We ran r²SCAN on the H-N pair (H$_{\mathrm{i}}$–N$_{\mathrm{O}}$) in quartz (silicon dioxide) (space group P3$_2$21, #154) (charge +1, C1 symmetry, local vibrational mode: the only one, mainly a stretch of N-H) and found that its harmonic frequency is 3329 cm^-1, its wavenumber ν̃ in the harmonic approximation for ²H on the defect's H site is 2433 cm^-1 and its harmonic LVM frequency (defect nitrogen as ¹⁵N instead of ¹⁴N) is 3322 cm^-1.

When B at an interstitial site in diamond cubic elemental silicon (space group Fd$\bar{3}$m, #227) (charge -1, C1 but nearly Cs symmetry, local vibrational mode: the highest of 3) is calculated with r²SCAN, the harmonic frequency is 819 cm^-1, the harmonic wavenumber for a supercell of 64 lattice sites with single-k-point sampling is 831 cm^-1 and the ω$_{harm}$ (defect B: ¹¹B → ¹⁰B) is 853 cm^-1.

We ran RPBE at r²SCAN's lattice on C on O's site next to interstitial H in alpha-Al2O3 (space group R-3c) (charge +3, C1 symmetry, local vibrational mode: the 2nd highest of 4, a bend or wag of H across its bond to C) and found that its harmonic frequency is 1612 cm^-1.

When the Ti-B pair (Ti$_{\mathrm{Si}}$–B$_{\mathrm{Si}}$) in β-trisilicon tetranitride (charge -1, Cs symmetry, local vibrational mode: the 2nd highest of 3, in a phonon gap) is calculated with PBEsol at r²SCAN's lattice (remark: its lab check passed, but had no case like this), the harmonic frequency is 821 cm^-1.

We ran ωB97X-D3(BJ) on gaseous SbH2Cl⁺ (doublet, rearranged, cation of: chlorodihydridoantimony) and found that its ω_1 (harmonic, 6 modes in ascending order) is 68 cm^-1, its ω_2 (harmonic, 6 modes in ascending order) is 237 cm^-1, its ω_3 (harmonic, 6 modes in ascending order) is 520 cm^-1, its ω_4 (harmonic, 6 modes in ascending order) is 626 cm^-1, its ω_5 (harmonic, 6 modes in ascending order) is 2049 cm^-1 and its ω_6 (harmonic, 6 modes in ascending order) is 2910 cm^-1.

We ran r²SCAN+rVV10 on a gain peak (mostly the symmetric C-H stretch of CH3 bonded to N) in the infrared difference spectrum (after less before, reacting groups only, field normal to the surface, 20 cm-1 line width) of the step Si-H* + Hf(NMe2)4 → Si-Hf(NMe2)3* + HNMe2 on Si0.5Ge0.5(100)-(2×1), with one H on each dimer atom (1.2 nm² cell) (remark: one random arrangement of the alloy; the product may have lower forms) and found that its harmonic vibrational frequency is 2944 cm^-1.

When the H-P pair (H$_{\mathrm{i}}$–P$_{\mathrm{C}}$) in 4H-carborundum (4H polytype, charge 0, Cs symmetry, local vibrational mode: the 2nd highest of 3) is calculated with PBEsol at r²SCAN's lattice, the harmonic frequency is 1410 cm^-1.

We ran GGA-PBEsol on the band of the Si-O stretch of O bonded to two Hf and Si (mixed with the skeletal bend at Si bonded to three C and O; one mode per cell) at the reacting site after the step O-H* + SiMe3(NMe2) → O-SiMe3* + HNMe2 on hydroxylated ($\bar{1}$11) surface of monoclinic HfO$_2$ with 2.3 terminal OH/nm² and 2.3 bridging OH/nm² (1.3 nm² supercell) (remark: such values missed their lab check in r2SCAN+rVV10; the product may have lower forms) and found that its harmonic vibrational frequency is 870 cm^-1.

When gaseous CuO2⁺ (quintet, rearranged, cation of: copper dioxide) is calculated with ωB97X-D3(BJ), the ω_1 (harmonic, 4 modes in ascending order) is 59 cm^-1, the ω_2 (harmonic, 4 modes in ascending order) is 62 cm^-1, the ω_3 (harmonic, 4 modes in ascending order) is 165 cm^-1 and the ω_4 (harmonic, 4 modes in ascending order) is 1720 cm^-1.

When gaseous RuClBr (name: bromochlororuthenium) is calculated with ωB97X-D3(BJ), the ω_1 (harmonic, 4 modes in ascending order) is 54 cm^-1, the ω_2 (harmonic, 4 modes in ascending order) is 56 cm^-1, the ω_3 (harmonic, 4 modes in ascending order) is 269 cm^-1 and the ω_4 (harmonic, 4 modes in ascending order) is 408 cm^-1.

We ran GGA-PBEsol on the band of the Ge-Si stretch of SiH2 bonded to Ge and Si (one mode per cell) at the reacting site after the step Si2H6(g) → Si2H5* + H* (at neighbouring atoms of two dimers in one row (bare Ge and bare Ge)) on clean, 2×1-reconstructed (001) face of germanium (2.6 nm² supercell) (remark: the product may have lower forms) and found that its harmonic vibrational frequency is 320 cm^-1.

We ran ωB97X-D3(BJ) on gaseous SiHBrI (name: bromoiodosilyl radical) and found that its ω_1 (harmonic, 6 modes in ascending order) is 99 cm^-1, its ω_2 (harmonic, 6 modes in ascending order) is 369 cm^-1, its ω_3 (harmonic, 6 modes in ascending order) is 462 cm^-1, its ω_4 (harmonic, 6 modes in ascending order) is 602 cm^-1, its ω_5 (harmonic, 6 modes in ascending order) is 728 cm^-1 and its ω_6 (harmonic, 6 modes in ascending order) is 2216 cm^-1.

When gaseous ZrClI⁺ (doublet, cation of: chloroiodozirconium) is calculated with ωB97X-D3(BJ), the ω_1 (harmonic, 3 modes in ascending order) is 77 cm^-1, the ω_2 (harmonic, 3 modes in ascending order) is 293 cm^-1 and the ω_3 (harmonic, 3 modes in ascending order) is 470 cm^-1.

We ran HSE06 at r²SCAN's lattice on the N-F pair (N$_{\mathrm{O}}$–F$_{\mathrm{O}}$) in wurtzite zinc(II) oxide (space group P6$_3$mc, #186) (charge 0, Cs symmetry, local vibrational mode: the 2nd highest of 4) (remark: its lab check passed, but had no case like this) and found that its harmonic wavenumber for a supercell of 72 lattice sites with single-k-point sampling is 664 cm^-1.

We ran PBEsol at r²SCAN's lattice on interstitial O in monoclinic ordered Hf$_{0.5}$Zr$_{0.5}$O$_2$ (space group Pc, #7) (polar orthorhombic phase, Hf and Zr in alternate (001) planes, charge 0, at a 3-fold site of O, C1 symmetry, local vibrational mode: the only one, mainly a stretch of O-O) (remark: its lab check passed, but had no case like this; the structure may be metastable in r2SCAN) and found that its harmonic frequency is 920 cm^-1.

When the band of the O-H stretch of OH bonded to three La (8 modes per cell) on (0001)-oriented hexagonal La$_2$O$_3$ with a hydroxylated surface (OH coverage: 10.0 nm⁻²) (1.2 nm² supercell) is calculated with r²SCAN+rVV10 (remark: such values missed their lab check in r2SCAN+rVV10; one of several forms of this termination), the harmonic freq. (intensity-weighted avg.) is 3782 cm^-1, the anharmonic frequency (Morse estimate) is 3593 cm^-1 and the harmonic freq. (deuterated, H → D) is 2753 cm^-1.

When N on O's site next to a vacancy of In in bixbyite In2O3 (space group Ia-3) (charge +4, C1 symmetry, local vibrational mode: the 2nd highest of 6 found about its light atoms) is calculated with r²SCAN (remark: its lab check passed, but had no case like this; further local modes may be missing), the harmonic frequency is 1311 cm^-1 and the harmonic LVM frequency (defect nitrogen as ¹⁵N instead of ¹⁴N) is 1284 cm^-1.

When gaseous TiHF2⁻ (triplet, anion of: difluorohydridotitanium) is calculated with ωB97X-D3(BJ), the ω_1 (harmonic, 6 modes in ascending order) is 155 cm^-1, the ω_2 (harmonic, 6 modes in ascending order) is 182 cm^-1, the ω_3 (harmonic, 6 modes in ascending order) is 402 cm^-1, the ω_4 (harmonic, 6 modes in ascending order) is 526 cm^-1, the ω_5 (harmonic, 6 modes in ascending order) is 604 cm^-1 and the ω_6 (harmonic, 6 modes in ascending order) is 1390 cm^-1.

We ran r²SCAN on the H-Li pair (H$_{\mathrm{i}}$–Li$_{\mathrm{Al}}$) in wurtzite aluminium nitride (charge 0, Cs but nearly C3v symmetry, local vibrational mode: the only one, mainly a stretch of N-H) and found that its harmonic frequency is 3533 cm^-1, its wavenumber ν̃ in the harmonic approximation for ²H on the defect's H site is 2571 cm^-1 and its harmonic vibrational frequency with one ¹⁴N atom 1.01 Å from the defect's H replaced by ¹⁵N is 3526 cm^-1.

When gaseous ZrFCl⁺ (doublet, cation of: chlorofluorozirconium) is calculated with ωB97X-D3(BJ), the ω_1 (harmonic, 3 modes in ascending order) is 109 cm^-1, the ω_2 (harmonic, 3 modes in ascending order) is 470 cm^-1 and the ω_3 (harmonic, 3 modes in ascending order) is 742 cm^-1.